We ran DFT-r2SCAN on the Ta_Zr-V_Zr associate in m-ZrO2 (defect charge of -3) (remark: such values missed their lab check) and found that its O 1s binding energy shift relative to defect-free bulk in the initial-state approximation (single atom 1.3 Å from the defect centre) is -0.58 eV, its O 1s binding energy shift relative to defect-free bulk in the initial-state approximation (single atom 1.4 Å from the defect centre) is -0.37 eV, its O 1s binding energy shift relative to defect-free bulk in the initial-state approximation (single atom 2.5 Å from the defect centre) is -0.05 eV, its O 1s binding energy shift relative to defect-free bulk in the initial-state approximation (single atom 2.6 Å from the defect centre) is -1.21 eV, its O 1s binding energy shift relative to defect-free bulk in the initial-state approximation (single atom 2.7 Å from the defect centre) is -0.39 eV and its O 1s binding energy shift relative to defect-free bulk in the initial-state approximation (single atom 2.8 Å from the defect centre) is -0.92 eV.
We ran DFT-r2SCAN on a vacancy of Zr next to interstitial H in ZrSiO4 (space group I41/amd) (charge -1) (remark: such values missed their lab check) and found that its O 1s binding energy shift relative to defect-free bulk in the initial-state approximation (single atom 3.6 Å from the defect centre) is -0.24 eV, its Si 2p binding energy shift relative to defect-free bulk in the initial-state approximation (single atom 3.6 Å from the defect centre) is -0.79 eV and its O 1s binding energy shift relative to defect-free bulk in the initial-state approximation (single atom 3.7 Å from the defect centre) is -0.10 eV.
We ran DFT-r2SCAN on the Ta_Hf-V_Hf associate in ZrHfO4 (space group Pc, No. 7) (ferroelectric orthorhombic phase with alternating (001) planes of Hf and Zr, q = -1) (remark: such values missed their lab check) and found that its oxygen 1s initial-state core-level shift (CLS) in binding energy with respect to the pristine crystal, for the one atom with the lower value among 2 inequivalent types 1.4 Å from the center of the defect is -0.43 eV, its initial-state O 1s core-level binding energy shift relative to the pristine crystal for an atom 1.4 Å from the defect center (higher value of 2 inequivalent site types at that distance) is -0.30 eV, its O 1s binding energy shift relative to defect-free bulk in the initial-state approximation (single atom 2.5 Å from the defect centre) is 1.92 eV, its O 1s binding energy shift relative to defect-free bulk in the initial-state approximation (single atom 2.7 Å from the defect centre) is 0.08 eV, its O 1s binding energy shift relative to defect-free bulk in the initial-state approximation (single atom 2.9 Å from the defect centre) is 0.00 eV and its oxygen 1s initial-state core-level shift (CLS) in binding energy with respect to the pristine crystal, for the one atom with the lower value among 2 inequivalent types 3.0 Å from the center of the defect is 0.13 eV.
When Se_O in monoclinic Ga2O3 (defect charge +2, O site with CN = 3, host d(O–Ga) = 1.84–1.94 Å) is calculated with DFT-r2SCAN (remark: such values missed their lab check), the oxygen 1s initial-state core-level shift (CLS) in binding energy with respect to the pristine crystal, for the one atom with the lower value among 2 inequivalent types 3.1 Å from the center of the defect is 0.71 eV, the initial-state O 1s core-level binding energy shift relative to the pristine crystal for an atom 3.1 Å from the defect center (higher value of 2 inequivalent site types at that distance) is 0.94 eV, the O 1s binding energy shift relative to defect-free bulk in the initial-state approximation (single atom 3.2 Å from the defect centre) is 0.80 eV and the O 1s binding energy shift relative to defect-free bulk in the initial-state approximation (single atom 4.4 Å from the defect centre) is 1.00 eV.
When the C_O-F_O associate in alpha-Al2O3 (space group R-3c, No. 167) (defect charge of -3) is calculated with DFT-r2SCAN (remark: such values missed their lab check), the O 1s binding energy shift relative to defect-free bulk in the initial-state approximation (single atom 2.1 Å from the defect centre) is -1.32 eV, the oxygen 1s initial-state core-level shift (CLS) in binding energy with respect to the pristine crystal, for the one atom with the lower value among 2 inequivalent types 2.6 Å from the center of the defect is -1.73 eV, the initial-state O 1s core-level binding energy shift relative to the pristine crystal for an atom 2.6 Å from the defect center (higher value of 2 inequivalent site types at that distance) is -1.03 eV, the O 1s binding energy shift relative to defect-free bulk in the initial-state approximation (single atom 2.8 Å from the defect centre) is -2.50 eV, the O 1s binding energy shift relative to defect-free bulk in the initial-state approximation (single atom 3.0 Å from the defect centre) is -1.98 eV and the O 1s binding energy shift relative to defect-free bulk in the initial-state approximation (single atom 3.4 Å from the defect centre) is -1.25 eV.
When the Ba_Hf-N_O associate in monoclinic HfO2 (space group P2_1/c, No. 14) (defect charge +3, O site with CN = 3, host d(O–Hf) = 2.04–2.14 Å) is calculated with DFT-r2SCAN (remark: such values missed their lab check), the initial-state O 1s core-level binding energy shift relative to the pristine crystal for an atom 3.2 Å from the defect center (higher value of 2 inequivalent site types at that distance) is 1.40 eV, the O 1s binding energy shift relative to defect-free bulk in the initial-state approximation (single atom 3.3 Å from the defect centre) is 0.84 eV, the O 1s binding energy shift relative to defect-free bulk in the initial-state approximation (single atom 3.7 Å from the defect centre) is 0.84 eV, the initial-state O 1s core-level binding-energy shift relative to the perfect crystal, averaged over 2 atoms 4.2 Å from the defect center is 0.49 eV, the O 1s binding energy shift relative to defect-free bulk in the initial-state approximation (single atom 4.6 Å from the defect centre) is 1.08 eV and the O 1s binding energy shift relative to defect-free bulk in the initial-state approximation (single atom 5.4 Å from the defect centre) is 0.86 eV.
We ran DFT-r2SCAN on Hf on Y's site next to interstitial H in cubic Y2O3 (space group Ia-3) (charge 0, on the Y site with 6 O at 2.28 Å) (remark: such values missed their lab check) and found that its O 1s binding energy shift relative to defect-free bulk in the initial-state approximation (single atom 3.6 Å from the defect centre) is 0.34 eV, its O 1s binding energy shift relative to defect-free bulk in the initial-state approximation (single atom 3.8 Å from the defect centre) is -0.19 eV, its O 1s binding energy shift relative to defect-free bulk in the initial-state approximation (single atom 4.1 Å from the defect centre) is -0.22 eV and its O 1s binding energy shift relative to defect-free bulk in the initial-state approximation (single atom 4.2 Å from the defect centre) is 0.36 eV.
We ran DFT-r2SCAN on the Hf_Ge-H_i associate in α-quartz GeO2 (space group P3_121, No. 152) (defect charge of +1) (remark: such values missed their lab check) and found that its O 1s binding energy shift relative to defect-free bulk in the initial-state approximation (single atom 0.9 Å from the defect centre) is 1.99 eV, its O 1s binding energy shift relative to defect-free bulk in the initial-state approximation (single atom 2.3 Å from the defect centre) is 0.28 eV, its Ge 2p binding energy shift relative to defect-free bulk in the initial-state approximation (single atom 2.6 Å from the defect centre) is 1.13 eV, its initial-state O 1s core-level binding-energy shift relative to the perfect crystal, averaged over 2 atoms 2.9 Å from the defect center (3rd highest value among 3 site types at that distance) is 0.21 eV, its initial-state O 1s core-level binding energy shift relative to the pristine crystal for an atom 2.9 Å from the defect center (2nd highest value among 3 inequivalent site types at that distance) is 0.78 eV and its initial-state O 1s ΔBE referenced to the defect-free host (1 atom, distance to defect center 2.9 Å, algebraic maximum over 3 nonequivalent sites at that distance) is 1.14 eV.